Simulation summary

[r2SCAN meta-GGA] tetragonal Ge2Pd7Y3 [#139]: nearest-neighbour Pd–Ge distance = 2.47 Å, nearest-neighbour Y–Pd distance = 2.83 Å
[r2SCAN meta-GGA] monoclinic AcBiO6Sr2 [#14]: effective mass of holes at 5° to the ab-plane normal = 0.93 m_e, effective hole mass along a direction 5° from the a axis = 3.8 m_e, m_h* along b = 3.9 m_e
[r2SCAN meta-GGA] orthorhombic As4SbSn3 [#65]: occupied Sb 5p band centre relative to E_F = -3.93 eV, number of electrons in occupied 4s states per As atom = 1.7, occupied As 4s band centre relative to E_F = -10.85 eV, number of electrons in occupied 4p states per As atom = 3.6, occupied As 4p band centre relative to E_F = -3.29 eV
[r2SCAN meta-GGA] monoclinic Rh2Sr5Zn5 [#12]: Drude plasma frequency = 2.97 eV, rms band velocity at the Fermi level = 4.20 ×10⁵ m/s, product of resistivity and mean free path = 27.0 ×10⁻¹⁶ Ω m², smallest intraband plasma frequency = 2.19 eV, maximum plasma frequency = 3.49 eV, best-axis ρλ = 22.1 ×10⁻¹⁶ Ω m²